Calculated properties

- Ca2Rh5B4 [Fmmm], r2SCAN structure, axes a < b < c: HSE06 + Boltzmann transport with a constant mean free path (remark: the same calculation in r2SCAN missed its lab check) ordinary R<sub>H</sub> (B ∥ a, B → 0, 295 K) 1.44 ×10⁻¹⁰ m³/C, weak-field ordinary Hall coefficient at 295 K with the magnetic field along the b axis 7.09 ×10⁻¹⁰ m³/C, low-field ordinary Hall coefficient R<sub>H</sub> at 295 K for B ∥ c 4.98 ×10⁻¹⁰ m³/C, direction-averaged ordinary low-field Hall coefficient R<sub>H</sub> at 295 K (negative for electrons) 4.50 ×10⁻¹⁰ m³/C
- B11 TiAu, r2SCAN-optimized geometry: r²SCAN + SOC + Boltzmann transport with a constant mean free path (remark: the same calculation in r2SCAN missed its lab check; so anisotropic that a polycrystal's value can lie far from the mean) ordinary R<sub>H</sub> (B ∥ a, B → 0, 295 K) 1.19 ×10⁻¹⁰ m³/C, low-field ordinary Hall coefficient R<sub>H</sub> at 295 K for B ∥ c 1.11 ×10⁻¹⁰ m³/C, direction-averaged ordinary low-field Hall coefficient R<sub>H</sub> at 295 K (negative for electrons) 1.16 ×10⁻¹⁰ m³/C
- LaPt<sub>2</sub>B<sub>2</sub>C [I4/mmm], r2SCAN-optimized geometry: PBEsol + Boltzmann transport with a constant relaxation time (remark: the same calculation in r2SCAN missed its lab check on Hall coefficients for a constant mean free path) ordinary R<sub>H</sub> (B ∥ a, B → 0, 295 K) -1.29 ×10⁻¹⁰ m³/C, low-field ordinary Hall coefficient R<sub>H</sub> at 295 K for B ∥ c -2.70 ×10⁻¹⁰ m³/C, direction-averaged ordinary low-field Hall coefficient R<sub>H</sub> at 295 K (negative for electrons) -1.76 ×10⁻¹⁰ m³/C
- Rb2SbBr6 [Fm-3m], r2SCAN structure: HSE06 + Boltzmann transport with a constant relaxation time (remark: the same calculation in r2SCAN missed its lab check on Hall coefficients for a constant mean free path; without dispersion, so weakly bound layers or chains may lie too far apart) ordinary low-field Hall coefficient R<sub>H</sub> at 295 K (negative for electrons) -9.99 ×10⁻¹⁰ m³/C
- HfRhGe [P-62m], r2SCAN-optimized geometry: r²SCAN + Boltzmann transport with a constant mean free path (remark: this method missed its lab check) ordinary R<sub>H</sub> (B ∥ a, B → 0, 295 K) 2.09 ×10⁻¹⁰ m³/C, low-field ordinary Hall coefficient R<sub>H</sub> at 295 K for B ∥ c 7.13 ×10⁻¹⁰ m³/C, direction-averaged ordinary low-field Hall coefficient R<sub>H</sub> at 295 K (negative for electrons) 3.77 ×10⁻¹⁰ m³/C
- Al<sub>2</sub>NiSc [Cmcm], DFT-r2SCAN optimised structure, a<sub>0</sub> < c<sub>0</sub> < b<sub>0</sub>: PBEsol + Boltzmann transport with a constant relaxation time (remark: the same calculation in r2SCAN missed its lab check on Hall coefficients for a constant mean free path; a component's sign depends on the scattering that is assumed; so anisotropic that a polycrystal's value can lie far from the mean) ordinary R<sub>H</sub> (B ∥ a, B → 0, 295 K) -0.285 ×10⁻¹⁰ m³/C, weak-field ordinary Hall coefficient at 295 K with the magnetic field along the b axis 1.33 ×10⁻¹⁰ m³/C, low-field ordinary Hall coefficient R<sub>H</sub> at 295 K for B ∥ c 2.68 ×10⁻¹⁰ m³/C, direction-averaged ordinary low-field Hall coefficient R<sub>H</sub> at 295 K (negative for electrons) 1.24 ×10⁻¹⁰ m³/C
- YZnSn [P6<sub>3</sub>/mmc], r2SCAN-optimized geometry: HSE06 + Boltzmann transport with a constant relaxation time (remark: the same calculation in r2SCAN missed its lab check on Hall coefficients for a constant mean free path) ordinary R<sub>H</sub> (B ∥ a, B → 0, 295 K) -8.62 ×10⁻¹⁰ m³/C, low-field ordinary Hall coefficient R<sub>H</sub> at 295 K for B ∥ c 10.5 ×10⁻¹⁰ m³/C, direction-averaged ordinary low-field Hall coefficient R<sub>H</sub> at 295 K (negative for electrons) -2.25 ×10⁻¹⁰ m³/C
- La2PBr2 [P-3m1], r2SCAN structure: r²SCAN + Boltzmann transport with a constant relaxation time (remark: this method missed its lab check on Hall coefficients for a constant mean free path; without dispersion, so weakly bound layers or chains may lie too far apart; so anisotropic that a polycrystal's value can lie far from the mean; numerically unsure, as it hardly conducts in one direction) ordinary R<sub>H</sub> (B ∥ a, B → 0, 295 K) -8.57 ×10⁻¹⁰ m³/C, low-field ordinary Hall coefficient R<sub>H</sub> at 295 K for B ∥ c -7.67 ×10⁻¹⁰ m³/C, direction-averaged ordinary low-field Hall coefficient R<sub>H</sub> at 295 K (negative for electrons) -8.27 ×10⁻¹⁰ m³/C
- La7Ni16 [I-42m], r2SCAN structure: LAK + Boltzmann transport with a constant relaxation time (remark: the same calculation in r2SCAN missed its lab check on Hall coefficients for a constant mean free path) ordinary R<sub>H</sub> (B ∥ a, B → 0, 295 K) 7.35 ×10⁻¹⁰ m³/C, low-field ordinary Hall coefficient R<sub>H</sub> at 295 K for B ∥ c 4.90 ×10⁻¹⁰ m³/C, direction-averaged ordinary low-field Hall coefficient R<sub>H</sub> at 295 K (negative for electrons) 6.53 ×10⁻¹⁰ m³/C
- La<sub>3</sub>Nb<sub>2</sub>N<sub>6</sub> [I4/mmm], r2SCAN-optimized geometry: r²SCAN + Boltzmann transport with a constant mean free path (remark: this method missed its lab check; so anisotropic that a polycrystal's value can lie far from the mean; numerically unsure, as it hardly conducts in one direction) ordinary R<sub>H</sub> (B ∥ a, B → 0, 295 K) -25.3 ×10⁻¹⁰ m³/C, low-field ordinary Hall coefficient R<sub>H</sub> at 295 K for B ∥ c -10.5 ×10⁻¹⁰ m³/C, direction-averaged ordinary low-field Hall coefficient R<sub>H</sub> at 295 K (negative for electrons) -20.4 ×10⁻¹⁰ m³/C
- tetragonal Ni<sub>3</sub>P, r2SCAN-optimized geometry: r²SCAN + Boltzmann transport with a constant relaxation time (remark: this method missed its lab check on Hall coefficients for a constant mean free path; so anisotropic that a polycrystal's value can lie far from the mean) ordinary R<sub>H</sub> (B ∥ a, B → 0, 295 K) -0.397 ×10⁻¹⁰ m³/C, low-field ordinary Hall coefficient R<sub>H</sub> at 295 K for B ∥ c 7.60 ×10⁻¹⁰ m³/C, direction-averaged ordinary low-field Hall coefficient R<sub>H</sub> at 295 K (negative for electrons) 2.27 ×10⁻¹⁰ m³/C
- BaSn [Cmcm], DFT-r2SCAN optimised structure, c<sub>0</sub> < a<sub>0</sub> < b<sub>0</sub>: LAK + Boltzmann transport with a constant mean free path (remark: the same calculation in r2SCAN missed its lab check; the mean Hall coefficient's sign depends on the scattering that is assumed; so anisotropic that a polycrystal's value can lie far from the mean) ordinary R<sub>H</sub> (B ∥ a, B → 0, 295 K) -66.2 ×10⁻¹⁰ m³/C, weak-field ordinary Hall coefficient at 295 K with the magnetic field along the b axis 68.3 ×10⁻¹⁰ m³/C, low-field ordinary Hall coefficient R<sub>H</sub> at 295 K for B ∥ c -59.3 ×10⁻¹⁰ m³/C, direction-averaged ordinary low-field Hall coefficient R<sub>H</sub> at 295 K (negative for electrons) -19.1 ×10⁻¹⁰ m³/C
- IrTe2 [C2/m], r2SCAN structure, axes b < c < a: LAK + Boltzmann transport with a constant mean free path (remark: the same calculation in r2SCAN missed its lab check; so anisotropic that a polycrystal's value can lie far from the mean) direction-averaged ordinary low-field Hall coefficient R<sub>H</sub> at 295 K (negative for electrons) -2.56 ×10⁻¹⁰ m³/C
- La<sub>7</sub>Pd<sub>3</sub> [P6<sub>3</sub>mc], r2SCAN-optimized geometry: r²SCAN + Boltzmann transport with a constant mean free path (remark: this method missed its lab check; the bands' parts of the mean Hall coefficient nearly cancel, so unequal scattering could change even its sign) ordinary R<sub>H</sub> (B ∥ a, B → 0, 295 K) 2.37 ×10⁻¹⁰ m³/C, low-field ordinary Hall coefficient R<sub>H</sub> at 295 K for B ∥ c -14.8 ×10⁻¹⁰ m³/C, direction-averaged ordinary low-field Hall coefficient R<sub>H</sub> at 295 K (negative for electrons) -3.36 ×10⁻¹⁰ m³/C
- LuNi<sub>2</sub> Laves phase [Fd-3m], r2SCAN-optimized geometry: HSE06 + Boltzmann transport with a constant mean free path (remark: the same calculation in r2SCAN missed its lab check) ordinary low-field Hall coefficient R<sub>H</sub> at 295 K (negative for electrons) 0.960 ×10⁻¹⁰ m³/C
- ScIr<sub>3</sub>Si<sub>7</sub> [R-3c], r2SCAN-optimized geometry: HSE06 + Boltzmann transport with a constant mean free path (remark: the same calculation in r2SCAN missed its lab check; its Fermi surface is small, so slight doping could change this greatly; the mean Hall coefficient's sign depends on the scattering that is assumed) ordinary R<sub>H</sub> (B ∥ a, B → 0, 295 K) 821 ×10⁻¹⁰ m³/C, low-field ordinary Hall coefficient R<sub>H</sub> at 295 K for B ∥ c -1110 ×10⁻¹⁰ m³/C, direction-averaged ordinary low-field Hall coefficient R<sub>H</sub> at 295 K (negative for electrons) 176 ×10⁻¹⁰ m³/C
- rock-salt LaSe: RPBE + Boltzmann transport with electron-phonon scattering (remark: the same calculation in r2SCAN missed its lab check on Hall coefficients for a constant mean free path; without dispersion, so weakly bound layers or chains may lie too far apart) ordinary low-field Hall coefficient R<sub>H</sub> at 295 K (negative for electrons) -3.42 ×10⁻¹⁰ m³/C, phonon-limited Hall mobility μ<sub>H</sub> at 295 K 13 cm²/(V s)
- WNiP<sub>2</sub> [P6<sub>3</sub>/mmc], r2SCAN-optimized geometry: PBEsol + Boltzmann transport with a constant relaxation time (remark: the same calculation in r2SCAN missed its lab check on Hall coefficients for a constant mean free path) ordinary R<sub>H</sub> (B ∥ a, B → 0, 295 K) 1.72 ×10⁻¹⁰ m³/C, low-field ordinary Hall coefficient R<sub>H</sub> at 295 K for B ∥ c -7.67 ×10⁻¹⁰ m³/C, direction-averaged ordinary low-field Hall coefficient R<sub>H</sub> at 295 K (negative for electrons) -1.41 ×10⁻¹⁰ m³/C
- BaNiSn<sub>3</sub> [I4mm], r2SCAN-optimized geometry: HSE06 + Boltzmann transport with a constant mean free path (remark: the same calculation in r2SCAN missed its lab check) ordinary R<sub>H</sub> (B ∥ a, B → 0, 295 K) 0.900 ×10⁻¹⁰ m³/C, low-field ordinary Hall coefficient R<sub>H</sub> at 295 K for B ∥ c 1.87 ×10⁻¹⁰ m³/C, direction-averaged ordinary low-field Hall coefficient R<sub>H</sub> at 295 K (negative for electrons) 1.22 ×10⁻¹⁰ m³/C
- ScGe<sub>2</sub> [Cmcm], DFT-r2SCAN optimised structure, c<sub>0</sub> < a<sub>0</sub> < b<sub>0</sub>: LAK + Boltzmann transport with a constant relaxation time (remark: the same calculation in r2SCAN missed its lab check on Hall coefficients for a constant mean free path; a component's sign depends on the scattering that is assumed; so anisotropic that a polycrystal's value can lie far from the mean) ordinary R<sub>H</sub> (B ∥ a, B → 0, 295 K) 0.202 ×10⁻¹⁰ m³/C, weak-field ordinary Hall coefficient at 295 K with the magnetic field along the b axis -0.314 ×10⁻¹⁰ m³/C, low-field ordinary Hall coefficient R<sub>H</sub> at 295 K for B ∥ c 1.69 ×10⁻¹⁰ m³/C, direction-averaged ordinary low-field Hall coefficient R<sub>H</sub> at 295 K (negative for electrons) 0.525 ×10⁻¹⁰ m³/C
- La<sub>3</sub>RuI<sub>3</sub> [P2<sub>1</sub>/m], crystal structure from r2SCAN, cell edges b, a, c in order of increasing length: r²SCAN + Boltzmann transport with a constant mean free path (remark: this method missed its lab check; without dispersion, so weakly bound layers or chains may lie too far apart; its Fermi surface is small, so slight doping could change this greatly; it has a gap, or nearly one, in some functional, so may be no metal; so anisotropic that a polycrystal's value can lie far from the mean) direction-averaged ordinary low-field Hall coefficient R<sub>H</sub> at 295 K (negative for electrons) 427 ×10⁻¹⁰ m³/C
- TaGe<sub>2</sub> [P6<sub>2</sub>22], r2SCAN-optimized geometry: HSE06 + Boltzmann transport with a constant relaxation time (remark: the same calculation in r2SCAN missed its lab check on Hall coefficients for a constant mean free path) ordinary R<sub>H</sub> (B ∥ a, B → 0, 295 K) 0.557 ×10⁻¹⁰ m³/C, low-field ordinary Hall coefficient R<sub>H</sub> at 295 K for B ∥ c 1.05 ×10⁻¹⁰ m³/C, direction-averaged ordinary low-field Hall coefficient R<sub>H</sub> at 295 K (negative for electrons) 0.721 ×10⁻¹⁰ m³/C
- Nb3Be2 [P4/mbm], r2SCAN structure: r²SCAN + Boltzmann transport with a constant relaxation time (remark: this method missed its lab check on Hall coefficients for a constant mean free path) ordinary R<sub>H</sub> (B ∥ a, B → 0, 295 K) 1.40 ×10⁻¹⁰ m³/C, low-field ordinary Hall coefficient R<sub>H</sub> at 295 K for B ∥ c 2.55 ×10⁻¹⁰ m³/C, direction-averaged ordinary low-field Hall coefficient R<sub>H</sub> at 295 K (negative for electrons) 1.78 ×10⁻¹⁰ m³/C
- Li<sub>2</sub>CuAs [P6<sub>3</sub>/mmc], r2SCAN-optimized geometry: PBEsol + Boltzmann transport with a constant mean free path (remark: the same calculation in r2SCAN missed its lab check; so anisotropic that a polycrystal's value can lie far from the mean) ordinary R<sub>H</sub> (B ∥ a, B → 0, 295 K) -23.9 ×10⁻¹⁰ m³/C, low-field ordinary Hall coefficient R<sub>H</sub> at 295 K for B ∥ c 33.3 ×10⁻¹⁰ m³/C, direction-averaged ordinary low-field Hall coefficient R<sub>H</sub> at 295 K (negative for electrons) -4.83 ×10⁻¹⁰ m³/C
- Li2AuIn [F-43m]: PBEsol + Boltzmann transport with electron-phonon scattering (remark: the same calculation in r2SCAN missed its lab check on Hall coefficients for a constant mean free path) ordinary low-field Hall coefficient R<sub>H</sub> at 295 K (negative for electrons) 1.38 ×10⁻¹⁰ m³/C, phonon-limited Hall mobility μ<sub>H</sub> at 295 K 16 cm²/(V s)
- CaHg3 [P63/mmc], r2SCAN structure: r²SCAN + Boltzmann transport with a constant relaxation time (remark: this method missed its lab check on Hall coefficients for a constant mean free path; a component's sign depends on the scattering that is assumed) ordinary R<sub>H</sub> (B ∥ a, B → 0, 295 K) -1.44 ×10⁻¹⁰ m³/C, low-field ordinary Hall coefficient R<sub>H</sub> at 295 K for B ∥ c -0.069 ×10⁻¹⁰ m³/C, direction-averaged ordinary low-field Hall coefficient R<sub>H</sub> at 295 K (negative for electrons) -0.985 ×10⁻¹⁰ m³/C
- CaCu<sub>2</sub>Si<sub>2</sub> [I4/mmm], r2SCAN-optimized geometry: HSE06 + Boltzmann transport with a constant relaxation time (remark: the same calculation in r2SCAN missed its lab check on Hall coefficients for a constant mean free path) ordinary R<sub>H</sub> (B ∥ a, B → 0, 295 K) 0.055 ×10⁻¹⁰ m³/C, low-field ordinary Hall coefficient R<sub>H</sub> at 295 K for B ∥ c -0.534 ×10⁻¹⁰ m³/C, direction-averaged ordinary low-field Hall coefficient R<sub>H</sub> at 295 K (negative for electrons) -0.141 ×10⁻¹⁰ m³/C
- SrPdCd2 [Cmcm], r2SCAN structure, axes a < c < b: HSE06 + Boltzmann transport with a constant mean free path (remark: the same calculation in r2SCAN missed its lab check; the mean Hall coefficient's sign depends on the scattering that is assumed; so anisotropic that a polycrystal's value can lie far from the mean) ordinary R<sub>H</sub> (B ∥ a, B → 0, 295 K) -1.41 ×10⁻¹⁰ m³/C, weak-field ordinary Hall coefficient at 295 K with the magnetic field along the b axis -1.04 ×10⁻¹⁰ m³/C, low-field ordinary Hall coefficient R<sub>H</sub> at 295 K for B ∥ c 1.58 ×10⁻¹⁰ m³/C, direction-averaged ordinary low-field Hall coefficient R<sub>H</sub> at 295 K (negative for electrons) -0.291 ×10⁻¹⁰ m³/C
- cuprostibite (Cu<sub>2</sub>Sb), r2SCAN-optimized geometry: r²SCAN + SOC + Boltzmann transport with a constant relaxation time (remark: the same calculation in r2SCAN missed its lab check on Hall coefficients for a constant mean free path) ordinary R<sub>H</sub> (B ∥ a, B → 0, 295 K) 1.35 ×10⁻¹⁰ m³/C, low-field ordinary Hall coefficient R<sub>H</sub> at 295 K for B ∥ c 1.46 ×10⁻¹⁰ m³/C, direction-averaged ordinary low-field Hall coefficient R<sub>H</sub> at 295 K (negative for electrons) 1.39 ×10⁻¹⁰ m³/C
- hexagonal ZrPt<sub>3</sub>, r2SCAN-optimized geometry: LAK + Boltzmann transport with a constant mean free path (remark: the same calculation in r2SCAN missed its lab check; a component's sign depends on the scattering that is assumed; so anisotropic that a polycrystal's value can lie far from the mean) ordinary R<sub>H</sub> (B ∥ a, B → 0, 295 K) -10.2 ×10⁻¹⁰ m³/C, low-field ordinary Hall coefficient R<sub>H</sub> at 295 K for B ∥ c 34.1 ×10⁻¹⁰ m³/C, direction-averaged ordinary low-field Hall coefficient R<sub>H</sub> at 295 K (negative for electrons) 4.55 ×10⁻¹⁰ m³/C
- MgGa [I41/a], r2SCAN structure: LAK + Boltzmann transport with a constant relaxation time (remark: the same calculation in r2SCAN missed its lab check on Hall coefficients for a constant mean free path) ordinary R<sub>H</sub> (B ∥ a, B → 0, 295 K) -0.014 ×10⁻¹⁰ m³/C, low-field ordinary Hall coefficient R<sub>H</sub> at 295 K for B ∥ c 1.77 ×10⁻¹⁰ m³/C, direction-averaged ordinary low-field Hall coefficient R<sub>H</sub> at 295 K (negative for electrons) 0.581 ×10⁻¹⁰ m³/C
- YSi<sub>2</sub> [P6/mmm], r2SCAN-optimized geometry: LAK + Boltzmann transport with a constant relaxation time (remark: the same calculation in r2SCAN missed its lab check on Hall coefficients for a constant mean free path; the lattice has imaginary phonons at 295 K in one or more functionals; the mean Hall coefficient's sign depends on the scattering that is assumed) ordinary R<sub>H</sub> (B ∥ a, B → 0, 295 K) -0.544 ×10⁻¹⁰ m³/C, low-field ordinary Hall coefficient R<sub>H</sub> at 295 K for B ∥ c 0.771 ×10⁻¹⁰ m³/C, direction-averaged ordinary low-field Hall coefficient R<sub>H</sub> at 295 K (negative for electrons) -0.106 ×10⁻¹⁰ m³/C